First-principles data

compound	symmetry	method	remark	energy of mixing from Sn3CdS4 and Pb3CdS4 in the Pm-3m structure [meV/atom]
SnPb2CdS4	P4/mmm	r2SCAN meta-GGA	doubtful: the cell and its end members may not have kept one structure	3.448